Formula & Space group & System & Method & Remark & Result \\
\hline
α-hafnium nitride chloride & - & freestanding sheet, 2 layers thick & PET-MAD-S 1.6+D3(BJ) (machine-learned potential) & - & cleavage energy 0.2 J/m² \\
Ca-Pd compound CaPd$_{5}$ & P6/mmm, hexagonal & Na$_\text{Ca}$ center, 1-in-6 doping, with +1.6% equibiaxial strain parallel to (0001) & r2SCAN & doubtful: it includes the strain energy of another functional's geometry & substitution energy 2.3 eV \\
Co-Al-Fe compound Co$_{3}$Al$_{2}$Fe & P$\bar{3}$m1, trigonal & - & PBEsol & - & magnetic moment 0.8 μB per atom \\
potassium mercury arsenide (KHgAs) & P6$_{3}$/mmc, hexagonal & Ga$_\text{Hg}$ center, 1-in-8 replacement & LDA & doubtful & net spin moment of the cell 0.000 μB; largest spin moment on one atom 0.000 μB \\
BiSb3Se4Te2 & Pm & sheet, 1 layer & PBE+D3(BJ) & - & electron effective mass 0.10 electron masses \\
B2 ZrRu & Pm$\bar{3}$m, cubic & (110) slab, 13.7-Å-thick slab & LDA & - & work function 4.4 eV \\
TaWS2Se2 & P3m1 & neutral Ta vacancy, 24-atom cell, from the pure elements & PBE+D3(BJ) & - & formation energy 4.4 eV \\
pyrite-type PtP2 & Pa-3 & (001) surface, 8.6 Å film & LDA & doubtful: it includes the strain energy of another functional's geometry & surface energy 1.9 J/m² \\
InCu3O2 & R-3m & (0001) surface, 6.5 Å film & PBE & - & surface energy 0.1 J/m² \\
C40 tantalum disilicide & - & (0001) slab, 4.4-Å-thick slab & LDA & doubtful: it includes the strain energy of another functional's geometry & surface energy 2.5 J/m² \\
TiTaGe2Si2 & F222 & (110) surface, 8.4 Å film & r2SCAN & - & density of states within about 0.2 eV of the Fermi level 0.558 states/eV per atom \\
Rh3Te4 & C2/m & - & PBEsol & - & volume 22 Å³ per atom \\